{"compound": "Cu2CdTiS4", "space_group": "I-42m", "system": "neutral Ti interstitial, 32-atom cell, from the pure elements", "method": "GGA-PBE", "remark": "doubtful: it includes the strain energy of another functional's geometry", "formation energy [eV]": 0.84}
{"compound": "Al3Ga2InN6", "space_group": "P3m1, #156", "system": "V_Ga× (site 1 of 2), relative to the pure elements, supercell of 36 atoms", "method": "GGA-PBEsol", "formation energy [eV]": 7.07}
{"compound": "CuLa4LiO8", "space_group": "Cmmm, #65", "system": "F_i×, relative to the pure elements, supercell of 28 atoms", "method": "optB88-vdW", "remark": "doubtful: it includes the strain energy of another functional's geometry", "formation energy [eV]": -1.24}
{"compound": "Ti4Si3Ge", "space_group": "P2/m, #10", "system": "V_Ti× (site 2 of 2), relative to the pure elements, supercell of 32 atoms", "method": "PW91", "remark": "doubtful: it includes the strain energy of another functional's geometry", "formation energy [eV]": 1.46}
{"compound": "SiO2", "space_group": "P21", "system": "neutral O vacancy (site 4 of 4), 36-atom cell, O-rich", "method": "SevenNet-l3i5 (machine-learned potential)", "formation energy [eV]": 5.20}
{"compound": "Nb3Ta2CN4", "space_group": "Cm, #8", "system": "H_i×, relative to the pure elements, supercell of 30 atoms", "method": "PW91", "remark": "doubtful: it includes the strain energy of another functional's geometry", "formation energy [eV]": 0.17}
{"compound": "Bi2Sb2Se3Te3", "space_group": "P-1", "system": "neutral Bi-on-Te antisite (3-fold site), 30-atom cell, from the pure elements", "method": "MACE-MPA-0+D3(BJ) (machine-learned potential)", "formation energy [eV]": 0.44}
{"compound": "ZnMg5S6", "space_group": "Cmmm, #65", "system": "V_Mg× (site 2 of 3), relative to the pure elements, supercell of 24 atoms", "method": "GGA-PBEsol", "formation energy [eV]": 5.30}
{"compound": "Al2PAs", "space_group": "Cm, #8", "system": "P_As×, -3.6% biaxial strain in the (11-20) plane (cubic {110}), 36-atom supercell, referenced to the pure elements", "method": "DFT-LDA", "remark": "doubtful: it includes the strain energy of another functional's geometry", "formation energy [eV]": -0.32}
{"compound": "Ga2NAs", "space_group": "P-4m2, #115", "system": "Ga_As×, relative to the pure elements, supercell of 32 atoms", "method": "WC", "remark": "doubtful: it includes the strain energy of another functional's geometry", "formation energy [eV]": 1.11}
{"compound": "InZnAg6", "space_group": "P4/mmm, #123", "system": "V_Zn×, relative to the pure elements, supercell of 32 atoms", "method": "GGA-PBE", "formation energy [eV]": 0.79}
{"compound": "Zn2SiGeAs4", "space_group": "I-4", "system": "neutral Zn vacancy (site 1 of 2), 40-atom cell, from the pure elements", "method": "PET-MAD-S 1.6+D3(BJ) (machine-learned potential)", "formation energy [eV]": 2.03}